Simulation summary

MnFe2PtPd2 [C2/m], on the lattice of MnFe2PtNi2 / PBEsol / density of states N(E) averaged over approximately EF ± 0.2 eV 0.983 states/eV per atom / degree of spin polarisation around EF 24.45 % / highest spin moment of any atom 2.875 μ_B
MnPdS₂ [R-3m, no. 166] / LDA / density of states N(E) averaged over approximately EF ± 0.2 eV 0.566 states/eV per atom / mean carrier speed at the Fermi energy 3.039 10⁵ m/s / degree of spin polarisation around EF 42.94 % / highest spin moment of any atom 1.840 μ_B / MAE per atom (> 0 for easy axis) -0.088 meV/atom / Ku -0.925 MJ/m³
PdNi2BiIn6 [Pm] / LDA / density of states N(E) averaged over approximately EF ± 0.2 eV 0.433 states/eV per atom
Ba₃Ga₄Ge₂ [C2/m, no. 12], in the unit cell of Ba₃Ga₄Si₂ / PBEsol / density of states N(E) averaged over approximately EF ± 0.2 eV 0.467 states/eV per atom
Mo7Ni [P2/m] / HSE06 / density of states N(E) averaged over approximately EF ± 0.2 eV 0.600 states/eV per atom
CoTi₂S₄ [C2/m, no. 12] / GFN1-xTB (tight binding) (remark: doubtful: it relaxed to a cell whose proportions differ from the given one's by over 8%) / density of states N(E) averaged over approximately EF ± 0.2 eV 1.908 states/eV per atom
Hf6CoS2 [P-62m] / PBEsol / density of states N(E) averaged over approximately EF ± 0.2 eV 0.540 states/eV per atom / shear modulus (VRH average) 77.49 GPa / polycrystalline Young's modulus (Hill) 198.3 GPa / elastic stiffness coefficient c11 237.7 GPa / elastic stiffness coefficient c12 91.82 GPa / elastic stiffness coefficient c13 114.2 GPa
Co₄Mo₃ [I4/mmm, no. 139] / r2SCAN (remark: doubtful) / density of states N(E) averaged over approximately EF ± 0.2 eV 1.039 states/eV per atom
Ti₂TaMoRh₂ [P4mm, no. 99] / r2SCAN / density of states N(E) averaged over approximately EF ± 0.2 eV 0.929 states/eV per atom
InMgSb [R3m, no. 160], (0001)-plane biaxial strain: -2.4% / HSE06 / density of states N(E) averaged over approximately EF ± 0.2 eV 0.293 states/eV per atom
Nb₃In [Pm-3n, no. 223], (001)-plane biaxial strain: -2% / r2SCAN / density of states N(E) averaged over approximately EF ± 0.2 eV 1.338 states/eV per atom / E(ε) − E(0) 11.52 meV/atom / average of the two in-plane principal stresses (tension taken as positive) -5.088 GPa
A15 V3Au [Pm-3n], -0.5% uniaxial strain along [001] / SCAN / density of states N(E) averaged over approximately EF ± 0.2 eV 1.536 states/eV per atom
Hf₂S₃ [C2/m, no. 12] / WC / density of states N(E) averaged over approximately EF ± 0.2 eV 0.398 states/eV per atom
MnFe2Ni [P4/mmm] / LDA (remark: doubtful) / density of states N(E) averaged over approximately EF ± 0.2 eV 1.246 states/eV per atom / mean carrier speed at the Fermi energy 2.917 10⁵ m/s / degree of spin polarisation around EF -1.02 % / highest spin moment of any atom 1.387 μ_B / MAE per atom (> 0 for easy axis) 0.046 meV/atom / Ku 0.736 MJ/m³
Co2Cu2Al3 [I4mm] / optB88-vdW / density of states N(E) averaged over approximately EF ± 0.2 eV 0.452 states/eV per atom / degree of spin polarisation around EF 5.84 % / highest spin moment of any atom 0.462 μ_B
Zr₄RuAlC₂ [P-6m2, no. 187], at 12 gigapascals / r2SCAN / density of states N(E) averaged over approximately EF ± 0.2 eV 0.566 states/eV per atom